Calculated properties

Within SevenNet-0 (machine-learned potential), a neutral Ti vacancy (V_Ti) in TiAl3O6 (space group R3) (40-atom supercell, referenced to the pure elements) is found to have an energy of formation of 1.4 eV.
A neutral As-on-P antisite (site 2 of 2) in Ga3AlP2As2 (space group R3m) (32-atom cell, from the pure elements) was studied in PET-MAD-S 1.6 (machine-learned potential), where its energy of formation equals 0.2 eV.
Within PET-OMat-S (machine-learned potential), a neutral Be antisite on the Si site (Be_Si) in Be2YNbSi2 (space group P-3m1) (biaxially strained by +2% in the (0001) plane (ordered-cell indices), supercell of 24 atoms, chemical potentials of the pure elements) is found to have an energy of formation of 1.1 eV.
Within MACE-MPA-0 (machine-learned potential), a neutral C interstitial defect (C_i) in Ti5NbN6 (space group C2/m) (36-atom supercell, referenced to the pure elements) is found to have an energy of formation of 4.5 eV.
Within rev-vdW-DF2, a neutral Se antisite on the Te site (Se_Te) (site 6 of 7) in ordered WSe0.25Te1.75 (space group P3m1) (36-atom supercell, referenced to the pure elements) (remark: doubtful: it includes the strain energy of another functional's geometry) is found to have an energy of formation of -0.6 eV.
A neutral Hf vacancy in ε-HfH2 (space group I4/mmm) (48-atom cell, H-rich) was studied in rSCAN (remark: doubtful: it includes the strain energy of another functional's geometry), where its energy of formation equals -0.1 eV.
Within r2SCAN, a neutral O vacancy (V_O) (3-fold site) in ordered AlIn0.5Ga0.5O3 (space group R3) (40-atom supercell, referenced to the pure elements) is found to have an energy of formation of 6.1 eV.
A neutral Cd vacancy (V_Cd) in spinel cadmium indate (space group Fd-3m) (28-atom supercell, referenced to the pure elements) was studied in r2SCAN (remark: doubtful: it includes the strain energy of another functional's geometry), where its energy of formation equals 6.0 eV.
A neutral F interstitial in stishovite (SiO2) (space group P42/mnm) (under +1.2% of biaxial strain in the (001) plane, 24-atom cell, Si-rich) was studied in SevenNet-0+D3(BJ) (machine-learned potential), where its energy of formation equals 3.3 eV.
Within PET-OMat-S (machine-learned potential), a neutral Al vacancy (V_Al) (next to 4 As) in ordered In0.5Al0.5Sb0.5As0.5 (space group P3m1) (36-atom supercell, referenced to the pure elements) is found to have an energy of formation of 3.1 eV.
Within LDA, a neutral Ru vacancy in RuAl2 (space group Fddd) (24-atom cell, Al-rich) (remark: doubtful: it includes the strain energy of another functional's geometry) is found to have an energy of formation of 1.5 eV.
Within r2SCAN, a neutral Sb-on-Mg antisite in MgSb2O6 (space group P42/mnm) (36-atom cell, from the pure elements) is found to have an energy of formation of 7.7 eV.
A neutral In vacancy (V_In) in In4AsN3 (space group P-43m) (32-atom supercell, referenced to the pure elements) was studied in PET-MAD-S 1.6 (machine-learned potential), where its energy of formation equals 2.3 eV.
A neutral Te vacancy (V_Te) (next to 1 Cd and 3 Zn) in ordered Cd0.5Zn0.5Te (space group R3m) (28-atom supercell, referenced to the pure elements) was studied in MACE-MPA-0+D3(BJ) (machine-learned potential), where its energy of formation equals 2.8 eV.
A neutral Li interstitial defect (Li_i) in BCT-zinc oxide (32-atom supercell, referenced to the pure elements) was studied in r2SCAN, where its energy of formation equals -0.4 eV.
A neutral Bi interstitial in demicheleite-(Cl) (BiSCl) (space group Pnma) (24-atom cell, from the pure elements) was studied in PBE+D4 (remark: doubtful: it includes the strain energy of another functional's geometry), where its energy of formation equals 2.3 eV.
A neutral Ga antisite on the Al site (Ga_Al) in Ga2AlAs3 (space group P3m1) (24-atom supercell, referenced to the pure elements) was studied in PBEsol+D3(BJ) (remark: doubtful: it includes the strain energy of another functional's geometry), where its energy of formation equals 0.2 eV.
A neutral Li interstitial in rock-salt RbBr (space group Fm-3m) (32-atom cell, Br-rich) was studied in PBE (remark: doubtful), where its energy of formation equals 1.3 eV.
A neutral Si vacancy (V_Si) in zinc blende Si0.5Ge0.5 (space group F-43m) (in the silicon-rich limit, using a cell of 32 atoms) was studied in PET-MAD-S 1.6 (machine-learned potential), where its energy of formation equals 3.0 eV.
Within MACE-MPA-0 (machine-learned potential), a neutral Sn antisite on the Pb site (Sn_Pb) in PbSnO3 (lead metastannate) (space group R3c) (30-atom supercell, referenced to the pure elements) is found to have an energy of formation of 0.1 eV.
Within PBEsol, a neutral N interstitial defect (N_i) in W (tungsten) (32-atom supercell, referenced to the pure elements) is found to have an energy of formation of 1.2 eV.
A neutral W vacancy in NbWAlC (space group P-6m2) (32-atom cell, from the pure elements) was studied in PBE, where its energy of formation equals 1.2 eV.
Within LDA, a neutral N interstitial defect (N_i) in AuAg3 (space group Cmmm) (in the gold-rich limit, using a cell of 32 atoms) (remark: doubtful) is found to have an energy of formation of 3.3 eV.
A neutral Ru vacancy in NbRu2Al (space group Fm-3m) (32-atom cell, from the pure elements) was studied in PBE, where its energy of formation equals 2.5 eV.